1. Hf2Si2O5N2 in non-crystalline form, one Ar atom, at one cell's bottleneck, in a ring of 4 Hf, 1 Si and 5 O atoms, centred 1.85 Å from the nearest atom of the undisturbed glass, closest contact Ar to Hf 2.42 Å, at the transition state: r2SCAN+rVV10 (remark: a learned potential made the glass; bonds of the glass change) maximum guest harmonic frequency in the frozen-host approximation 350 cm⁻¹, guest harm. vib. freq. (2nd highest, glass fixed) 210 cm⁻¹
2. bare Ni(111), reaction Ti(NMe2)4 → Ti(NMe2)3* + NMe2* (dissociative adsorption), 0.83 nm² cell: transition-state theory on r2SCAN+rVV10 (remark: this method missed its lab check on barriers; crowded by its periodic images) log10 of the rate coefficient in s⁻¹ for crossing the barrier out of the adsorbed state at 100 °C 5.1, log10 of the rate coefficient in s⁻¹ for crossing the barrier out of the adsorbed state at 200 °C 6.8, log10 of the rate coefficient in s⁻¹ for crossing the barrier out of the adsorbed state at 300 °C 7.9, log10 of the rate coefficient in s⁻¹ for crossing the barrier out of the adsorbed state at 400 °C 8.7
3. niobium disilicide in P6_222, Pt diffusing by the vacancy mechanism, Si-substitutional, in a pair with V_Si, rich limits at Δμ_i = 0 or zero vacancy formation energy, whichever is reached first, without other compounds: PBEsol on r2SCAN geometries (remark: the same calculation in r2SCAN missed its lab check; diffusion in real samples may be far faster) activation energy for diffusion including vacancy formation in the niobium-rich limit 2.38 eV, activation energy for diffusion including vacancy formation in the silicon-rich limit 3.36 eV
4. hafnium nitride in Fm-3m, unsupported Ø 0.61 nm nanowire with [111] axial orientation, made, modeled as a periodic Hf10N10 cell of 20 atoms: RPBE on rescaled r2SCAN geometries (remark: not checked against measurements; partly reconstructed from the ideal cut) E − E_bulk per atom at 0 K 1.066 eV atom⁻¹, (E − E_bulk)/A at 0 K (A the nominal surface area) 2.23 J/m²
5. bare amorphous InGaZnO4, band of the Al-O stretch of O bonded to Al and Ga (mixed with the Ga-O stretch of O bonded to Al and Ga; one mode per cell) at the reacting site after the step AlMe2* → AlMe* + Me* (earlier: AlMe3 monomer dissociates at its bond to Me), 1.2 nm² cell: GGA-PBEsol (remark: not checked against measurements; one small patch, and a learned potential made the glass; the product may have lower forms; rough, from few k-points) infrared band strength per cell, summed over the two in-plane axes 560 km/mol
6. non-crystalline Ga-Zn oxide of metal composition Ga:Zn = 2:1, Zn atom (bonded to 4 O at 1.95 to 2.03 Å), non-defective cell, melt-quench realization 5: r2SCAN meta-GGA (remark: such values missed their lab check; a learned potential made the glass) nuclear quadrupole coupling constant C_Q of ⁶⁷Zn 27.6 MHz, η (EFG) 0.24
7. initially bare Au(111), after adsorbing 13.7 Cl per nm², removal of one surface atom as AuCl2(g), 0.87 nm² cell: r2SCAN+rVV10 (remark: not checked against measurements; a rebuilt layer, which a real surface needn't reach; an upper bound) removal energy of the most easily removed site found, with surface species providing any ligands 1.99 eV
8. non-crystalline In-Ga oxide of metal composition In:Ga = 3:1, O atom (bonded to 3 In; 2.05 Å from the defect) at an O vacancy holding two H (charge +2; as one H on metal and a hydroxyl; the missing O was bonded to 2 In and 2 Ga; nearest metals Ga at 1.8 Å, In at 2.4 Å, Ga at 2.4 Å, In at 2.4 Å and Ga at 3.4 Å): r2SCAN meta-GGA (remark: such values missed their lab check; a learned potential made the glass) ¹⁷O quadrupolar coupling constant C_Q 2.87 MHz, η (EFG) 0.11
9. clean TiN(100), Cl atom (bonded to Ge, and to Ti of the surface; one of 4 alike) of intact adsorbed GeCl4, at a coverage of 0.86/nm²: RPBE ΔSCF on r2SCAN+rVV10 geometries (remark: not checked against measurements; partly dissociated, with a bond stretched by over 18%) Cl 2p3/2 binding energy shift relative to Cl bonded to Ge in gas-phase GeCl4 (work function of the adsorbate-free surface added) -4.96 eV
10. rearranged form of bare monoclinic HfO2(001), then modified (O replaced by S: 2.8 per nm²), recoil ejection of HfS from the surface, kick along the outward normal to the group HfS as a whole with ligands that it shared with its neighbours, which has 4 Hf-O, 1 Hf-S and 1 S-Hf bonds to the surface and whose Hf lies 1.16 Å below the highest atom, 1.06 nm² cell at 0 K, one trajectory after a recoil of 18.43 eV, the departing fragment being the kicked atoms with any ligands that hung on them, less any that have broken away: r2SCAN molecular dynamics kinetic energy of the departing fragment along the surface normal at t = 128.03 fs 3.05 eV, kinetic energy of the departing fragment along the surface normal at t = 161.03 fs 2.00 eV, kinetic energy of the departing fragment along the surface normal at t = 201.88 fs 1.34 eV, kinetic energy of the departing fragment along the surface normal at t = 247.37 fs 1.16 eV
11. hexagonal boron nitride, N_B–N_B center, at the measured lattice, charge -1, spin 1/2, about C1 symmetry, nucleus: B with 3 N at 1.45 to 1.48 Å, 2.49 Å from the atom with the most spin: DD-PBE0 on HSE06 geometries (remark: a lower, rearranged state exists) ¹¹B isotropic HFCC 10.4 MHz, dipolar hyperfine coupling T of ¹¹B (A∥ = a_iso + 2T) 2.26 MHz, e²qQ/h for ¹¹B 3.41 MHz, net spin within the atom's Voronoi cell 0.035 electrons
12. aqueous conversion of [Y(C2O4)2(H2O)4]⁻ (dodecahedral, singlet, ligand bound by 4 carboxyl O) to [Y(C2O4)2(H2O)3]⁻ (pentagonal bipyramidal, singlet, ligand bound by 4 carboxyl O), balanced by liquid water; ligand, in any protonation state: oxalate: PBE0-D3(BJ)/SMD//B3LYP-D4 with no outer waters (remark: not checked against measurements) standard ΔG at 25 °C 1.4 kJ/mol
13. diamond cubic silicon, Au_Si–Cr_i center, charge +1, spin 1, about C3v symmetry, nucleus: Au with 4 Si at 2.36 to 2.49 Å and 1 Cr at 2.59 Å, part of the defect, 2.59 Å from the atom with the most spin: r2SCAN on HSE06 geometries (remark: transition-metal guests' couplings missed their lab check; may be spin-contaminated; rough, as it's sensitive to the k-mesh; the orbital term is left out, and may be large) isotropic hyperfine parameter a for ¹⁹⁷Au -5.79 MHz, b(¹⁹⁷Au) (A_∥ = A_iso + 2b) 0.18 MHz
14. a single W adatom on Rh(111) under 3% of biaxial compression: GGA-PBEsol (remark: the same calculation in r2SCAN+rVV10 missed its lab check on metal adatoms) E_ads (vs. isolated atom, negative = bound) -6.901 eV
15. the aqueous half-reaction [TiOCl4]²⁻ + H2O + H⁺ + e⁻ ⇌ [TiCl4(OH)(H2O)]²⁻: PBE0-D3(BJ)/SMD//B3LYP-D4 with no outer waters (remark: the same calculation in ωB97M-V/SMD missed its lab check; the method's mean absolute error on like measurements is 0.38 V) standard electrode potential vs SHE -0.22 V
16. Mg-doped AlSb (F-43m, 6.25% of Al sites substituted, 1.1×10²¹ cm⁻³), periodically repeated neutral impurity, at the pure host's r2SCAN+rVV10 lattice constants, SOC not included: TASK on r2SCAN geometries (remark: not checked against measurements) number of mobile holes per impurity atom 1
17. product complex of the gas-phase silylation Ru(CH2CHCH2)2(cod) + Si2H6 → Ru(CH2CHCH2)(SiH3)(cod) + SiH3CH2CHCH2, singlet; cod: 1,5-cyclooctadiene: PW6B95-D3(BJ)//ωB97X-D3(BJ) (remark: not checked against measurements) enthalpy relative to the separated reactants at 298 K -34.0 kJ/mol
18. GaN(0001), with three Cl for every four top Ga atoms, etch step *GaCl2 + *N + HF(g) + HF(g) → *GaCl2-F + *N-H + HF(g), where F is shared with Ga and Ga (HF splitting its H-F bond over GaCl2 and N, with a second HF as the proton's relay), 1.05 nm² cell: r2SCAN+rVV10 (remark: other bonds change too; the polar slab has an unscreened field; the saddle covers only a later part of the step) ZPE correction to the activation energy from the adsorbed state -0.04 eV, difference in zero-point vibrational energy between the transition state and the separated reactants 0.04 eV
19. Si(001)-(2×1), bare except at the reaction site, reaction CH3* + H* → CH4(g) (recombinative desorption) at facing atoms of two dimer rows (Ge-CH3 and Ge-H), 2.36 nm² supercell: HSE06-D3(BJ)//r2SCAN+rVV10 (remark: r2SCAN+rVV10 missed its lab check on barriers; a bare dimer is flat rather than buckled in some state; a state with two lone dangling bonds may have a lower, spin-polarized form; its electronic state is in doubt) ΔE‡_rev (adsorbed products) 1.23 eV
20. molybdenum monocarbide in P-6m2, Ca diffusing by the vacancy mechanism, substituting for Mo, as a complex with a vacant Mo site: r2SCAN meta-GGA (remark: not checked against measurements; the host rearranges differently round the pair and the lone vacancy) E_b(solute–vacancy), with E_b > 0 for attraction 1.57 eV
21. the reactant complex of the gas-phase protolysis WO(NH2)3Cl + NH3 → WO(NH2)4 + HCl, singlet: r2SCAN-D4//ωB97X-D3(BJ) (remark: not checked against measurements) enthalpy relative to the separated reactants at 298 K -38.2 kJ/mol
22. all-amorphous SiO2-on-InGaZnO4 stack, added O atom (bonded to 2 Zn at 1.93 to 2.05 Å and 2 In at 2.13 to 2.23 Å; 6.2 Å into the amorphous InGaZnO4 from the interface) at interstitial O (charge 0; 6.2 Å into the amorphous InGaZnO4 from the interface) in a stack: HSE06 hybrid DFT (remark: one small model of the interface; includes a wider rearrangement of the stack; atoms move off their sites) oxygen partial atomic charge (IAO scheme, ground state) -1.12 e
23. polar orthorhombic (Pca21) ZrO2 with Ge on 3.12% of the cation sites and Ce on 3.12% of the cation sites, fully relaxed Zr30GeCeO64 supercell, one special quasi-random structure: DFT-LDA (remark: not checked against measurements) isotropic aggregate bulk modulus, (K_V + K_R)/2 218 GPa, G_VRH 103 GPa
24. In on Si's site in free-standing monolayer WSi2N4: r2SCAN+rVV10 with spin–orbit coupling (remark: a shallow level, mostly set by the cell's size; depends on the cell's size; such values missed their lab check) (0/-) thermodynamic transition level above the valence band edge 0.41 eV, (0/-) thermodynamic transition level below the conduction band edge 1.82 eV, (0/-1) transition level referenced to vacuum -4.80 eV